First-principles data

alpha-quartz O2Si, complex of germanium incorporated on the silicon sublattice and carbon incorporated on the oxygen sublattice (Ge(Si)–C(O)), charge -2, atom: C with 2 Si at 1.75 to 1.79 Å and 1 Ge at 1.81 Å, part of the defect; HSE06 ΔSCF on r2SCAN geometries (remark: such values missed their lab check); C 1s core-level binding energy shift relative to substitutional C on the Si site in charge state 0 -12.01 eV